First-principles data

Si(110) covered with hydrogen except at the reacting site, gain peak (mostly the Si-H stretch of SiH3 bonded to Si) in the infrared difference spectrum (after less before, reacting groups only, field normal to the surface, 20 cm-1 line width) of the step Si2H6(g) → Si2H5* + H* (at two bonded surface atoms (bare Si and bare Ge)), 1.3 nm² cell
functional: r2SCAN+rVV10
remark: the product may have lower forms
harmonic vibrational frequency: 2193 cm⁻¹

Zr (space group P63/mmc), B trapped at a vacancy, B next to 6 Zr, including the vacancy's formation, B taken from α-rhombohedral B
functional: RPBE on rescaled r2SCAN geometries
remark: not checked against measurements; a site further from the vacancy may bind it more
E_sol (no ZPE): 1.49 eV

the reaction Ir(EtCp)(chd)(g) + 4.633 N2H4(g) → Ir(s) + 139/15 HCN(g) + 17/3 H2(g) + 56/15 CH4(g), chd: 1,3-cyclohexadiene
functional: CCSD(T) with measured sublimation enthalpies
ΔH(298 K) of reaction: 3.15 eV

Ni(Me-amd) adsorbed on Al-terminated NiAl(100), Me-amd: N,N'-dimethylacetamidinate
functional: rev-vdW-DF2
intramolecular C–C bond length of the adsorbed species: 1.53 Å

HfZrO4 (space group P-1), Co-for-Zr substitution (Co_Zr), an ordered alloy
functional: DD-RSH-CAM
remark: less sure for a partly filled d or f shell; this method missed its lab check
(−/2−) double acceptor level above the valence band: 2.76 eV
(−/2−) double acceptor level below the conduction band: 3.77 eV

α-Al2O3 (space group R-3c), Cl on O's site next to Ga on Al's site, charge 0, spin 1/2, about C1 symmetry, nucleus: O with 3 Al at 1.81 to 1.90 Å and 1 Ga at 2.03 Å, 2.03 Å from the atom with the most spin
functional: PBEsol on HSE06 geometries
remark: this charge is never the stable one; the sign means little, as η is near 1
¹⁷O NQCC: -1.30 MHz

As2Se3 glass, reaction As-As + HCl → As-Cl + H-As of one molecule with one As-As bond, lowest found in a search over such bonds
functional: r2SCAN on r2SCAN+rVV10 geometries
remark: the same calculation in r2SCAN+rVV10 missed its lab check on reaction energies; a learned potential made the glass
Δ_rE relative to the infinitely separated molecule and glass, negative if exoergic: 0.19 eV

an O vacancy near the interface of orthorhombic HfO2(100) on amorphous SiO2, 5.0 Å into the amorphous SiO2 from interface 1, total charge 0, reaction: Si-Si + H2O → Si-OH + H-Si
functional: r2SCAN+rVV10
remark: one path at one site in one model; may include a change elsewhere in the stack; the products have a lower arrangement; not checked against measurements
reverse barrier: 2.52 eV